Calculated properties

When K2Sn2Se3 (P213) is calculated with rev-vdW-DF2, the calculated band gap is 1.73 eV.
When Y2Zr2O7 (Amm2) is calculated with HSE06, the calculated band gap is 4.59 eV.
We ran DD-r2SCANH with spin-orbit coupling on BaCeN2 (P6_3/mmc) and found that its calculated band gap is 1.46 eV.
We ran r2SCAN on Mn2TiGe (Fm-3m) and found that its calculated band gap is 0.00 eV.
We ran HSE06 on CsLiMnS2 (I-4m2) and found that its calculated band gap is 3.52 eV.
We ran HSE06 on K2Ba4Hf4RuOsO18 (P2/m) and found that its calculated band gap is 1.52 eV.
We ran r2SCAN on CaCuNiTe3 (P4/nmm) and found that its calculated band gap is 0.00 eV.
We ran r2SCAN on Zr2AgSi (P4/n) and found that its calculated band gap is 0.00 eV.